First-principles data

| compound | space group | case | method | result |
|---|---|---|---|---|
| Ag4Cu | - | (001) film, about 9 Å thick ({111} on the underlying cubic axes), with Au for the outermost Ag | optPBE-vdW | DOS within ~0.2 eV of E_F 0.295 states/eV per atom |
| rhombohedral C₂SiW | No. 160 | - | r2SCAN meta-GGA | DOS within ~0.2 eV of E_F 0.391 states/eV per atom; mean Fermi velocity ⟨v_F⟩ 3.485 10⁵ m/s |